Computed values

Within r²SCAN, Mg2Ru12P7 (P-6) is found to have a bare conduction-electron plasma energy Ep of 0.98 eV, a lowest principal unscreened plasma frequency of 0.84 eV, a lowest plasmon energy of 23.37 eV, a solar absorptance αs (opaque) of 45 %, a visible light transmittance of a 10 nm film of 18 % and an energy width ΔE of the hyperbolic window of 0.00 eV.

Within r2SCAN+rVV10 shifted to the HSE06 gap, Tl2MgUSe4 (P2/m) is found to have a real part of the refractive index at 589 nm with the electric field 52° off the a axis of 2.92, an index of refraction along b at a wavelength of 589 nm of 3.09 and a refractive index n for 589 nm light polarised at 35° to the c axis of 3.09.

Rb2BaPuO5 (Immm) was studied in r²SCAN, where its electron band mass equals 7.10 m0.

Within r²SCAN, Ti6MoFe5 (Immm) is found to have an atomic volume of 14 Å^3/atom.

triclinic CaGe2O5 was studied in r²SCAN, where its dE_g/dP equals 65.1 meV/GPa, its computed volumetric deformation potential of the energy gap equals -8.16 eV, its computed aV (lowest direct gap) equals -8.19 eV and its bulk modulus under hydrostatic loading equals 125 GPa.

Within r2SCAN+rVV10, RbK2GaSb2 (Ibam) is found to have an atomic volume of 39 Å^3/atom.

Rb2TmBiS4 (P2/m) was studied in r2SCAN+rVV10, where its ⟨q_Bader⟩(Rb) equals 0.80 e, its ⟨q_Bader⟩(Tm) equals 1.99 e, its ⟨q_Bader⟩(Bi) equals 1.39 e and its ⟨q_Bader⟩(S) equals -1.24 e.

CuSn4 (I4/mmm) was studied in r²SCAN, where its ε1 at 633 nm equals -32 and its imaginary part of the dielectric constant at a wavelength of 633 nm equals 15.